Computed values

Crystal	Space group	Functional	Remark	Maximum zone-center phonon frequency (no LO-TO splitting) [1/cm]
CaPt$_{6}$B$_{2}$	P6/mmm	DFT-HSE06	without LO-TO splitting	648